bare C54-TiSi2(001), surface Ti atom (bonded to 8 Si, and to Cl of the adsorbate; level with the adsorbate-free surface's top heavy atom; one of 2 alike) beside reacted TiCl4 (split into Cl3Ti (on Si and Ti) and Cl (on Ti)), coverage 0.64 per nm² by r2SCAN on r2SCAN+rVV10 geometries (remark: the thin slab distorts; the surface is metastable, as it has a lower form; other products may be lower) -> Bader charge of Ti (ground state) 1.32 e, Bader charge of Ti (with the core hole, counting its charge) 0.92 e, range of the initial-state Ti 2p3/2 shifts over the like atoms (highest less lowest) 0.07 eV
O-terminated TiN(111) (1 ML of O on the sites of the next N layer, with H on one third of the O atoms), surface Ti atom (bonded to 3 O, and to O of the adsorbate; 0.6 Å above the adsorbate-free surface's top heavy atom) beside reacted O3 (split into O (on Ti) and O2 (on Ti)), at a coverage of 1.08/nm² by r2SCAN on r2SCAN+rVV10 geometries (remark: an idealized termination; other products may be lower) -> Bader charge of Ti (ground state) 2.23 e, Bader charge of Ti (with the core hole, counting its charge) 1.89 e